Calculated properties

Crystal & Symmetry & System & Method & Remark & Result \\
\hline
gas-phase oxidative addition Ru(dmbd)(CO)2 + SiH4 → RuH(SiH3)(dmbd)(CO)2 & - & dmbd: 2,3-dimethylbutadiene & ωB97X-D3(BJ) & the bond is only partly broken in the product & reaction entropy change ΔS at 298 K and a pressure of 1 bar -162.1 J/(mol K); zero-point energy difference (products minus reactants) 10.5 kJ mol⁻¹ \\
amorphous indium gallium zinc oxide with an atomic ratio of In:Ga:Zn = 3:1:1 & - & O atom (bonded to 2 In and 1 Ga at 1.87 to 2.41 Å), quenched structure 3, no defects & DFT (r2SCAN) & such values missed their lab check; a learned potential made the glass & ¹⁷O quadrupole coupling constant (C_Q) 4.02 MHz; quadrupolar asymmetry parameter ηQ 0.76 \\
the aqueous equilibrium [Ni(H2O)6]²⁺ + CHN4⁻ ⇌ [Ni(CHN4)(H2O)5]⁺ + H2O & - & ligand, in any protonation state: tetrazolate & r²SCAN-D4/SMD//B3LYP-D4 with 12 explicit outer waters & the same calculation in ωB97M-V/SMD missed its lab check; the method's mean absolute error on like measurements is 1.9 log units & log₁₀ K_bind (25 °C) 3.9 \\
amorphous phase of InGaZnO4 (270 K/ps quench) & - & Ga atom (neighbours O at 1.87, 1.87 and 1.91 Å; H at 1.51 Å; nearest metal In at 2.96 Å; 1.51 Å from the defect) at an O vacancy holding one H (charge -1; as H on metal; the missing O was bonded to 2 In and 1 Ga; nearest metals Zn at 1.7 Å, In at 2.0 Å, In at 2.5 Å, Zn at 3.0 Å and Ga at 3.5 Å) & DFT (r2SCAN) & not checked against measurements; a learned potential made the glass; it may ionize in a larger cell; metals trap two of the electrons, and in HSE06 such forms are almost never as stable as charge +1; without the cell's charged background, about 0.2 eV higher per unit of positive charge; with the core hole its sign may differ & initial-state Ga 1s core-level binding energy shift relative to the Ga average in the defect-free film 0.01 eV; Ga 1s binding energy shift in the initial-state approximation, relative to the same atom without the defect -0.36 eV \\
amorphous Si3N4 with 4.3 NH2 and 4.3 NH per nm² & - & Al atom (bonded to 3 C, and to N of the surface) of intact adsorbed AlMe3, coverage 0.86 per nm² & r²SCAN ΔSCF on r²SCAN+rVV10 geometries & its lab check passed, but had no case like this; one small patch, and a learned potential made the glass; the surface is metastable, as it has a lower form; its calibration, in a metal, may not carry over & Al 2p3/2 XPS binding energy referred to the vacuum level of the surface before adsorption and calibrated to a single measured peak 76.28 eV \\
B replacing Si at the coincidence heterointerface of the tetragonal polymorph of WSi2, (110) face, and the N-terminated (111) face of TiN & - & 1 solute per 0.71 nm², 4:9 surface unit cell match, twist angle 0.2°, TiN strain 1.2% and 0.4% & DFT (PBEsol) & the same calculation in r2SCAN missed its lab check; an idealized interface, with no sites tried inside the TiN & Rice-Wang change in work of separation per solute atom, solute on the WSi2 fracture surface (negative if embrittling) 0.34 eV \\
reaction Rh(CH2CHCH2)(CO)2(g) + 3 (CH3)2NNH2(g) → Rh(s) + 3 CH3NCH2(g) + 3 HCN(g) + 2 CO(g) + 11/2 H2(g) & - & - & RPBE//rev-vdW-DF2 & this method missed its lab check, putting depositions too far uphill & electronic energy change of the reaction, ΔE 5.54 eV; thermodynamic driving force as ΔG of reaction at 200 °C, each gas at 1 bar -2.45 eV; thermodynamic driving force as ΔG of reaction at 300 °C, each gas at 1 bar -3.78 eV; thermodynamic driving force as ΔG of reaction at 400 °C, each gas at 1 bar -5.12 eV \\
Si-I & - & interstitial Cu atom, in the energetically most favorable arrangement on its migration route & hybrid DFT (HSE06) & the same calculation in r2SCAN missed its lab check & one third of the trace of the isotropic elastic dipole tensor, Tr(P)/3, in the +1 charge state with the Fermi energy at the valence-band edge (positive if the defect expands the lattice) 3.8 eV \\
gaseous IrMe3⁺ & - & doublet, cation of: trimethyliridium & ωB97X-D3(BJ) & - & distance between the central Ir atom and a coordinating C atom 1.980 angstrom; angle between two Ir–C bonds 110 ° \\
O-deficient, Gd-doped monoclinic HfO2 (P21/c), 6.25% of cation sites holding Gd and 1.56% of O sites empty for charge neutrality & - & Hf30Gd2O63 SQS supercell, one configuration, matched to the polar phase's (111) plane at -1% biaxial strain, own lowest-energy orientation & r²SCAN+rVV10 & not checked against measurements; the monoclinic phase is strongly distorted & pseudocubic short-axis length 5.074 angstrom; intermediate pseudo-cubic cell parameter 5.157 angstrom; max(apc, bpc, cpc) 5.339 angstrom \\
substitutional Ru at the W site 5.1 Å below the Si-terminated (112) surface of tetragonal WSi2 & - & - & rev-vdW-DF2 & this method missed its lab check on pure metals & Ru_W defect formation energy with chemical potentials from solid Ru and solid W -0.34 eV \\
the Σ51 (772)[1-10] symmetric tilt grain boundary in bcc Ta & - & - & DFT (r2SCAN) & not checked against measurements & single-crystal cleavage work parallel to the boundary planes 5.58 J/m² \\
the reaction Ta(NH)I4* → TaNI4* + H* on N-terminated ε-TaN(10-11) & - & - & RPBE//rev-vdW-DF2 & this method puts whole depositions too far uphill & surface reaction energy ΔE, each adsorbate in its own cell -0.88 eV \\
wurtzite AlN & P63mc & vacancy of N, in its lowest form at each charge & hybrid DFT (HSE06) & not checked against measurements & change in defect formation energy at -1.5% volumetric strain under hydrostatic deformation, charge state +1, Fermi level at the VBM -13 meV; change in defect formation energy at +1.5% volumetric strain under hydrostatic deformation, charge state +1, Fermi level at the VBM 3 meV; change in defect formation energy at -2% biaxial strain in the (001) plane for charge state +1, with the Fermi level at the VBM -219 meV; change in defect formation energy at +2% biaxial strain in the (001) plane for charge state +1, with the Fermi level at the VBM 150 meV; change in defect formation energy at -1% strain under uniaxial stress along [100] for charge state +1, most favorable orientation, Fermi level at the VBM -40 meV; change in defect formation energy at +1% strain under uniaxial stress along [100] for charge state +1, most favorable orientation, Fermi level at the VBM 32 meV \\
bare ruthenium(0001) & - & reaction Ru(EtCp)2 → C14H17Ru* + H* (by C-H scission; Ru(EtCp)2 = bis(ethylcyclopentadienyl)ruthenium) at a full inhibitor layer of CF3COOH (bound by CF3COOH → C2O2F3* + ½ H2; 6.3 per nm²), less one molecule per cell,, lateral cell area: 1.57 nm² & r²SCAN+rVV10 & the inhibitors move aside, over an unknown barrier & Bader net atomic charge of the reacting C at the saddle point -0.17 e; Bader net atomic charge of the reacting H at the saddle point -0.10 e \\
AlH2I adsorbed on Al-terminated RuAl(100) & - & - & rev-vdW-DF2 & - & adsorption zero-point energy difference, adsorbed minus free state 0.08 eV; net Bader charge of the adsorbate -0.43 e; adsorption-induced work function change at a coverage of one adsorbate per 1.07 nm² 0.60 eV; upper end of the adsorbate's harmonic vibrational spectrum 1369 cm^-1 \\
reaction Mo(N(CH3)2)(NH2)* → Mo(HN(CH3)2)(NH)* on Mo/N-terminated β-Mo2N(001) & - & - & rev-vdW-DF2 & this method puts whole depositions too far uphill & surface reaction energy ΔE, each adsorbate in its own cell 0.88 eV \\
LiMgPdSn & F-43m & crystal structure from r2SCAN & HSE06 + Boltzmann transport with a constant mean free path & not checked against measurements & orbital magnetoresistance with the field perpendicular to the current (three-axis average, field × mean free path = 100 T nm) 0.58 %; orbital magnetoresistance with the field perpendicular to the current (three-axis average, field × mean free path = 1000 T nm) 20 %; longitudinal orbital magnetoresistance Δρ/ρ at Bℓ = 100 T nm, averaged over three axes 0.48 %; longitudinal orbital magnetoresistance Δρ/ρ at Bℓ = 1000 T nm, averaged over three axes 17 % \\
reaction SiH3SiH(g) → SiH(g) + SiH3(g) & - & - & ωB97M-V//ωB97X-D3(BJ) & not checked against measurements & dissociation energy at 0 K 2.68 eV \\
monoclinic HfO2 & P21/c & C-for-O substitution neighboring a Zr-for-Hf substitution, charge +4, at a 3-fold site of O, C1 symmetry, local vibrational mode: the highest of 3, mainly a stretch of O-C & HSE06 at r²SCAN's lattice & its lab check passed, but had no case like this & harmonic vibrational wavenumber 1361 cm^-1 \\
aqueous cleavage of the Si-O bond of Si(CH2SiH3)(OH)2-OSiH3 (a cluster model of a low-k film or a silane's monolayer) by acid hydrolysis with H3O⁺ & - & extra explicit waters: 3, etchant: 1 M, mechanism: associative & r²SCAN-D4/SMD//B3LYP-D4 & this method missed its lab check; the change with temperature is unreliable; probably too high, as the hydronium must stay beside the bond & log₁₀(k_TST/s⁻¹) per bond (80 °C, [etchant] = 1 M) -3.0; log₁₀(k_TST/s⁻¹) per bond (160 °C, [etchant] = 1 M) -2.0 \\
monoclinic ZrO2 & - & In-for-Zr substitution, μ_tot(q = 0) = 1 μB, μ_tot(q = -1) = 0 μB & hybrid DFT (HSE06) & the same atoms are lower as another defect; such energies were too low in their lab check & vertical emission energy for recombination of a conduction band electron with the defect in charge state 0 3.16 eV \\
yttrium-doped R3m InGaZnO4 with a dopant concentration of 3.1×10²¹ cm⁻³ (25% of the indium sites) & - & non-SOC calculation, crystal with distinct Ga and Zn layers, ordered array of charge-neutral dopants, undoped lattice constants from r2SCAN & HSE06 on r²SCAN geometries & this method missed its lab check & calculated doping-induced band gap change between the host-like band edges 0.320 eV \\
α-cristobalite SiO2(101) surface with 4.9 single silanol groups per nm² & - & band of the O-H stretch of hydrogen-bonded OH bonded to Si (the lower in wavenumber of 2 such; one mode per cell) at the reacting site after the step O-SiH2I* + H2O → O-SiH2(OH)* + HI (earlier: SiH2I2 binds at O-H and loses I as HI), lateral cell size 1.6 nm² & DFT (PBEsol) & the product may have lower forms & average length of the stretching bonds 1.001 angstrom \\